DFT results

ordered Sn1.25Si0.75GeC in Cm, no. 8 by DFT (LDA) (remark: doubtful: it includes the strain energy of another functional's geometry) => energy of mixing from Si2CGe and Sn2CGe in the Pmc21 structure -37.21 meV/atom